When tetragonal NbMn₃Pd₁₂ in P4/mmm, #123 is calculated with r²SCAN + SOC, the orbital moment of Nb for c-axis magnetisation is 0.002 μ_B and the orbital contribution to the Nb magnetic moment with spins oriented along the a axis is 0.002 μ_B.
When a La-on-Nb antisite in rhombohedral Ca₂LaNbO₆ in R3, #146 (in the growth regime where the defect forms most readily) is calculated with r²SCAN with HSE06 band edges (remark: further charges may be stable), the formation energy E_f of the defect with charge -1 for a Fermi level at the top of the valence band is 4.49 eV and the formation energy E_f of the defect with charge -2 for a Fermi level at the top of the valence band is 5.82 eV.
We ran r²SCAN on orthorhombic InAlS₃ in Cmc2₁, #36 (remark: signs depend on the cell's orientation) and found that its second harmonic generation (SHG) coefficient d32 is 4.85 pm/V, its second harmonic generation (SHG) coefficient d31 is 3.43 pm/V and its second harmonic generation (SHG) coefficient d33 is 2.69 pm/V.
We ran r²SCAN on MgPt4In3 in I4/mmm and found that its visible transmittance T_vis at a film thickness of 10 nm is 37 %.
We ran r²SCAN + SOC on tetragonal Zr₂RuPtSb₂ in I4̄2d, #122 (remark: The undoped crystal's own electrons and holes change the coefficient by 10 μV/K or more up to 10¹⁸ per cm³ at 900 K, and the second set's often at heavier doping and lower temperature too. Those values hang on the gap, and on giving electrons and holes the same relaxation time. HSE06 gives these bands a gap of 1.59 eV) and found that its intrinsic Seebeck coefficient at 600 K is 185 μV/K.
When rhombohedral HgMnS₂ in R3̄m, #166 is calculated with r²SCAN + SOC, the orbital moment of Mn for c-axis magnetisation is 0.005 μ_B and the orbital contribution to the Mn magnetic moment with spins oriented along the a axis is 0.002 μ_B.
When MnCrVS4 in Cm is calculated with r²SCAN, the 1D u_rms(Mn) at 298 K is 0.088 Å, the 1D u_rms(Cr) at 298 K is 0.075 Å, the 1D u_rms(V) at 298 K is 0.078 Å and the 1D u_rms(S) at 298 K is 0.080 Å.
We ran r²SCAN+rVV10 on monoclinic boron carbide (010) on a trigonal neodymium oxysulfide (011̄1) substrate and found that its separation work is 1.48 J/m² and its interfacial dipole energy is 2.07 eV.
When a substitutional Cl impurity at the O site in orthorhombic Sc₂W₃O₁₂ in Pbcn, #60 (Wyckoff 8d, x = 0.17, y = 0.36, z = 0.2) is calculated with r²SCAN with HSE06 band edges, the (0/−1) CTL below the CBM is 0.49 eV.
When triclinic CsZnBP₂O₈ in P1̄, #2 (at T = 300 K) is calculated with r²SCAN, the lattice thermal conductivity along the a axis within a single 100 nm grain is 1.4 W/(m K) and the c-axis lattice thermal conductivity of a single 100 nm grain is 1.1 W/(m K).
We ran HSE06 + SOC on triclinic SrLaTa₂O₃N₃ in P1, #1 and found that its conductivity-to-relaxation-time ratio (undoped, most conductive direction, 900 K) is 5.4e-05 ×10¹⁸ per Ω m s, its undoped electrical conductivity over relaxation time along the second principal axis at 900 K is 2.7e-05 ×10¹⁸ per Ω m s and its electrical conductivity divided by relaxation time (undoped, third-best conducting axis, 900 K) is 2.2e-05 ×10¹⁸ per Ω m s.
We ran r²SCAN on tetragonal La₂RuOsP₂O₂ in P4̄m2, #115 and found that its La quadrupolar asymmetry parameter ηQ is 0.31.
When Ti on Al's site in AlN in P42/mnm is calculated with DD-RSH-CAM, the (0/−1) CTL below the CBM is 0.36 eV.
When orthorhombic HfCoIn in Cmcm, #63 is calculated with r²SCAN, the mean spins by Hirshfeld partitioning (Co) is 0.88 μB.
When the rhombohedral Ge₄As₂Te₇(0001)/cubic lead telluride (111) heterojunction is calculated with r²SCAN+rVV10 with HSE06 band edges (remark: this method missed its lab check), the valence band offset (film relative to the substrate) is 0.07 eV and the conduction band offset (film relative to the substrate) is -0.01 eV.
When triclinic CrGeOS in P1, #1 is calculated with r²SCAN, the DOS effective mass md* of the conduction band is 2.9 m_e, the 300 K effective density of conduction-band states NC is 1.2e+20 cm⁻³, the ΔE to next CB (same spin) is 0.53 eV, the hole effective mass is 1.4 m_e, the effective hole mass for density of states calculations is 3.3 m_e and the valence-band effective DOS at 300 K is 1.5e+20 cm⁻³.
We ran r²SCAN + SOC on tetragonal V₃Cr₂Mn in P4/mmm, #123 and found that its orbital moment of Cr for c-axis magnetisation is -0.007 μ_B, its orbital moment of Mn for c-axis magnetisation is 0.011 μ_B, its orbital contribution to the Cr magnetic moment with spins oriented along the a axis is -0.007 μ_B and its orbital contribution to the Mn magnetic moment with spins oriented along the a axis is 0.011 μ_B.
When P4/nmm SnO(001) on Pna21 BiInO3(110) is calculated with r²SCAN+rVV10 with HSE06 band edges (remark: this method missed its lab check), the conduction band offset (film relative to the substrate) is -2.07 eV.
When a substitutional C impurity at the O site in xenotime YPO₄ (in the growth regime where the defect forms most readily) is calculated with r²SCAN with HSE06 band edges (remark: further charges may be stable), the formation energy E_f of the defect with charge +3 for a Fermi level at the top of the valence band is -0.44 eV and the formation energy E_f of the defect with charge +2 for a Fermi level at the top of the valence band is 0.29 eV.
When hole transport in triclinic Ca₂(Se₂O₅)(SeO₃) in P1̄, #2 is calculated with HSE06 + SOC (remark: The holes are so heavy that they may hop rather than move in bands, which the calculation assumes), the largest ratio of power factor to scattering time at 600 K is 11 ×10¹⁰ W/(m K² s).
We ran r²SCAN on hexagonal TiV₆Sn₆ in P6/mmm, #191 and found that its net magnetic moment μ is 0.0 Bohr magnetons per atom.
We ran r²SCAN with HSE06 band edges on a substitutional Nb impurity at the Sn site in trigonal BiSnSbO₆ in P312, #149 (remark: further charges may be stable) and found that its classical barrier ΔEb for non-radiative hole capture in the 0 charge state is 0.99 eV.
We ran r²SCAN on CaCu3Sn4O12 in Im-3 (at 300 K) and found that its upper cut-off frequency enclosing 50% of the integrated spectral thermal conductivity κ(ω) is 61 1/cm and its upper cut-off frequency enclosing 90% of the integrated spectral thermal conductivity κ(ω) is 212 1/cm.
When orthorhombic V₃WIr₄ in Cmmm, #65 is calculated with r²SCAN, the W quadrupolar asymmetry parameter ηQ is 0.12.